tetragonal TaPO₅ in P4/nmm, tetragonal, on the lattice of TaSbO5; r2SCAN+D3(BJ); lowest optical phonon frequency at Γ (imaginary shown as negative): 85.04 cm-1; one-third of the trace of the high-frequency dielectric tensor: 3.925; polarization-averaged long-wavelength refractive index: 1.981; birefringence n∥ − n⊥ relative to the optic axis: 0.051
tetragonal K₂CdSnS₄ (potassium cadmium tin sulfide) in I4̄, tetragonal; LDA; average volume per atom: 26.4 Å³/atom
monoclinic ordered Ba₀.₅Ca₀.₅N₂ in C2, monoclinic; PBEsol; calculated Eg: 0.00 eV
RaPdBr6 in R-3m; SOGGA; lowest optical phonon frequency at Γ (imaginary shown as negative): -30.94 cm-1
trigonal SrLaCu₂P₂ (strontium lanthanum copper phosphide) in P3̄m1, trigonal; r2SCAN; bulk resistivity at room temperature: 64.0 μΩ-cm
rhombohedral In₆GaSb₂As₅ in R3m, rhombohedral; r2SCAN0; calculated min. direct gap: 0.591 eV
orthorhombic K₂NaH₂F in Cmcm, orthorhombic; AM05; calculated Eg: 3.51 eV
rhombohedral Pb₄HgSe₂Te₃ in R3m, rhombohedral; GFN1-xTB (tight binding); average volume per atom: 27.8 Å³/atom